{"compound": "(11-20) rhombohedral Hf2ZrNbN3 surface", "space_group": "R3m", "system": "6.3 Å film", "method": "r2SCAN", "calculated band gap [eV]": 0.00}